Calculations on ordered SrNi$_{2}$Mg$_{2.5}$Zn$_{0.5}$ (space group Cmmm) with r2SCAN-L (remark: doubtful: the cell and its end members may not have kept one structure) yield a SrNi$_{2}$Zn$_{3}$–SrNi$_{2}$Mg$_{3}$ mixing energy (P6/mmm endmembers as reference) of -0.273 meV per atom.